Computed values

CrVH2 in C2/m by r2SCAN -> bulk elastic modulus 97 GPa
NaCsTe3 in Cmc21, without spin polarization by r2SCAN+rVV10 -> bulk elastic modulus 16 GPa
CsCl-type GdAg in Pm-3m by PBE -> bulk elastic modulus 60 GPa
Mg7Nd in Fm-3m by PBE -> bulk elastic modulus 33 GPa
ZnCr3C in R-3m by r2SCAN -> bulk elastic modulus 141 GPa
FeTaGe in Ima2, without spin polarization by r2SCAN -> bulk elastic modulus 231 GPa
monoclinic ReK2Br6 by r2SCAN+rVV10 -> bulk elastic modulus 17 GPa
Ag2Mg2EuBa in Pmn21 by PBE -> bulk elastic modulus 30 GPa
TlAlCrF7 in P-1 by r2SCAN+rVV10 -> bulk elastic modulus 51 GPa
ThBa3Se7 in Imm2 by r2SCAN -> bulk elastic modulus 41 GPa
Ni2Be3 in I4/mmm by r2SCAN -> bulk elastic modulus 181 GPa
V4IrPtB4 in Pmmm, no spin by r2SCAN -> bulk elastic modulus 268 GPa
KEuS2 in R-3m by r2SCAN+rVV10 -> bulk elastic modulus 42 GPa
alpha-CrSr2O4 by r2SCAN+rVV10 -> bulk elastic modulus 148 GPa
RbAlGe3O8 in P-1 by r2SCAN+rVV10 -> bulk elastic modulus 112 GPa
Rh4NaAs3 in P4/mmm by r2SCAN -> bulk elastic modulus 121 GPa